LDA predicts that the PbFCl(112̄0) surface (P6₃/mmc) (8.5 Å thin film) has an ionization potential of 6.81 eV.

LDA gives the (110) surface of orthorhombic tridymite (SiO2) (C2221) (4.4 Å film) an ionization potential of 8.87 eV. Experimentally, SiO2 (amorphous) has an ionisation energy of 9.4 eV.

r²SCAN gives the In₅P₄As(100) surface (Imm2) (8.5 Å thin film) an ionization potential of 5.40 eV.

r²SCAN predicts that the PdPtF₆(112̄0) surface (R3̄) (13.2 Å thin film) has an ionization potential of 8.32 eV.